Calculated properties

HSE06@PBE run on antifluorite Li2Te [Fm-3m], (311) surface, 11.8 Å film finished: computed E_g^dir = 3.047 eV
GGA-PBEsol run on Si2CGe [P3m1], (11-20) surface, 7.0 Å film finished: computed E_g^dir = 0.429 eV